- scission of surface-bound SiClCH3 into surface-bound CH3 and SiCl on Ir(111): harmonic transition-state theory on optB88-vdW//rev-vdW-DF2 (remark: the same calculation in rev-vdW-DF2 missed its lab check on barriers) lg(k_fwd/s⁻¹) at 200 °C 5.3, lg(k_fwd/s⁻¹) at 300 °C 6.6, lg(k_fwd/s⁻¹) at 400 °C 7.4, log10(k_rev/s⁻¹) at 300 °C, per site at unit coverages 5.9
- CH3CH2CH2* → CH3CH2CH* + H* on the Si-terminated (10-11) surface of hexagonal MoSi2: harmonic transition-state theory on optB88-vdW//rev-vdW-DF2 (remark: the same calculation in rev-vdW-DF2 missed its lab check on barriers) lg(k_fwd/s⁻¹) at 200 °C 5.2, lg(k_fwd/s⁻¹) at 300 °C 6.5, lg(k_fwd/s⁻¹) at 400 °C 7.4, log10(k_rev/s⁻¹) at 300 °C, per site at unit coverages 5.2
- conversion of adsorbed Ta(CH3)3Cl and adsorbed AlH(CH3)2Cl into adsorbed TaH(CH3)3Cl and adsorbed Al(CH3)2Cl on Al-terminated Al3Ta(110): harmonic transition-state theory on r2SCAN+rVV10//rev-vdW-DF2 (remark: the same calculation in rev-vdW-DF2 missed its lab check on barriers) 200 °C forward rate constant per site at unit coverages, log10(k/s⁻¹) 1.0, 300 °C forward rate constant per site at unit coverages, log10(k/s⁻¹) 2.9, 400 °C forward rate constant per site at unit coverages, log10(k/s⁻¹) 4.1, log10(k_rev/s⁻¹) at 300 °C, per site at unit coverages 1.7
- surface reaction TiCl4* + H* → TiCl3* + HCl* on the Al-terminated Al3Ti(110) surface: harmonic transition-state theory on rev-vdW-DF2 (remark: this method missed its lab check on barriers) 200 °C forward rate constant per site at unit coverages, log10(k/s⁻¹) -6.1, 300 °C forward rate constant per site at unit coverages, log10(k/s⁻¹) -2.6, 400 °C forward rate constant per site at unit coverages, log10(k/s⁻¹) -0.1, log10(k_rev/s⁻¹) at 300 °C, per site at unit coverages 9.9
- the reaction N2* → 2 N* on Mo(321): harmonic transition-state theory on r2SCAN+rVV10//rev-vdW-DF2 (remark: the same calculation in rev-vdW-DF2 missed its lab check on barriers) lg(k_fwd/s⁻¹) at 200 °C 10.9, lg(k_fwd/s⁻¹) at 300 °C 11.3, lg(k_fwd/s⁻¹) at 400 °C 11.6, log10(k_rev/s⁻¹) at 300 °C, per site at unit coverages -3.8, log10 of the reactive sticking coefficient at 300 °C 0.0
- dissociation of adsorbed H2 into 2 H adatoms on Rh(111) with CO preadsorbed at 9.9 nm⁻², in-plane cell area 1.01 nm²: harmonic transition-state theory on r2SCAN+rVV10//rev-vdW-DF2 (remark: the same calculation in rev-vdW-DF2 missed its lab check on clean surfaces' barriers; the slab's lower magnetic state isn't used) lg(k_fwd/s⁻¹) at 200 °C 13.0, lg(k_fwd/s⁻¹) at 300 °C 13.0, lg(k_fwd/s⁻¹) at 400 °C 13.0, log10(k_rev/s⁻¹) at 300 °C, per site at unit coverages 8.3, log10 of the reactive sticking coefficient at 300 °C, neglecting site blocking by the layer -0.1
- elementary step cyclo[CH2CH2CH2CH2CH2CH2CH2CH]* → cyclo[CH2CH2CH2CH2CH2CH2CHCH]* + H* on the Al/Ir-terminated IrAl(110) surface: harmonic transition-state theory on rev-vdW-DF2 (remark: this method missed its lab check on barriers) lg(k_fwd/s⁻¹) at 200 °C 8.3, lg(k_fwd/s⁻¹) at 300 °C 9.2, lg(k_fwd/s⁻¹) at 400 °C 9.8, log10(k_rev/s⁻¹) at 300 °C, per site at unit coverages 1.1
- the reaction Ru(CH2)* → Ru* + CH2* on Ru(0001): harmonic transition-state theory on optB88-vdW//rev-vdW-DF2 (remark: the same calculation in rev-vdW-DF2 missed its lab check on barriers) lg(k_fwd/s⁻¹) at 200 °C 10.7, lg(k_fwd/s⁻¹) at 300 °C 11.1, lg(k_fwd/s⁻¹) at 400 °C 11.3, log10(k_rev/s⁻¹) at 300 °C, per site at unit coverages 9.5